First-principles data

Q: What does DFT-PBEsol give for trigonal Mn2Co3Si (P-3m1)?
A: The density of states within about 0.2 eV of the Fermi level is 0.324 states/eV per atom, the spin polarisation near the Fermi level is 97.88 % and the largest spin moment on one atom is 2.871 μB.

Task: estimate the SOGGA result for tetragonal Cs2CrClBr5 (I4mm) (ε_biax = +1.2% in the (001) plane).
Answer: density of states within about 0.2 eV of the Fermi level 1.065 states/eV per atom, spin polarisation near the Fermi level 73.88 %, largest spin moment on one atom 2.247 μB, energy relative to the unstrained cell 0.427 meV/atom and mean in-plane stress, positive in tension 0.126 GPa

Task: estimate the DFT-r2SCAN result for δ-vanadium mononitride (fixed TiN cell).
Answer: density of states within about 0.2 eV of the Fermi level 0.987 states/eV per atom, mean Fermi velocity 2.885 10⁵ m/s, spin polarisation near the Fermi level 71.02 % and largest spin moment on one atom 1.461 μB

Q: What does DFT-r2SCAN give for orthorhombic CrMnAs2 (Pmn2_1)?
A: The density of states within about 0.2 eV of the Fermi level is 0.560 states/eV per atom, the spin polarisation near the Fermi level is -29.47 % and the largest spin moment on one atom is 2.545 μB.

Task: estimate the DFT-PBEsol result for cubic CrRuFeAl (F-43m).
Answer: density of states within about 0.2 eV of the Fermi level 0.854 states/eV per atom, mean Fermi velocity 1.433 10⁵ m/s, spin polarisation near the Fermi level 87.91 % and largest spin moment on one atom 1.060 μB

Q: What does revTPSS give for hexagonal Ti4InPbN2 (P-6m2) (-3.6% biaxial strain parallel to (0001), zero out-of-plane strain)?
A: The density of states within about 0.2 eV of the Fermi level is 0.595 states/eV per atom.

Q: What does mBEEF give for MoSn2S2Se4 (P3m1) (at 3 GPa)?
A: The density of states within about 0.2 eV of the Fermi level is 0.159 states/eV per atom.

Task: estimate the optB88-vdW result for trigonal MoW2Se3Te3 (P3m1) (under 1 GPa).
Answer: density of states within about 0.2 eV of the Fermi level 0.377 states/eV per atom